Calculated properties

Calculations on Pd2CaPGe [I4mm, No. 107] with HSE06 yield a density of states within about 0.2 eV of the Fermi level of 0.344 states/eV per atom.
With optB86b-vdW, we obtain for Ni2TiLa [Amm2, No. 38] (fixed LaScNi2 cell) (remark: doubtful: the average over energy may be far from the value at the Fermi level itself, and can even change the other way) a density of states within about 0.2 eV of the Fermi level of 1.136 states/eV per atom.
Calculations on NiAs-type niobium monosulfide [P6_3/mmc, No. 194] (uniaxially strained by +2% along [1-100]) with HISS yield a density of states within about 0.2 eV of the Fermi level of 0.483 states/eV per atom, a mean Fermi velocity of 7.433 10⁵ m/s, an energy relative to the unstrained cell of 4.165 meV/atom and a uniaxial stress, positive in tension of 4.483 GPa.
Calculations on Pd2NbCd [P4/mmm, No. 123] with vdW-DF-C09 yield a density of states within about 0.2 eV of the Fermi level of 0.491 states/eV per atom and a mean Fermi velocity of 5.320 10⁵ m/s.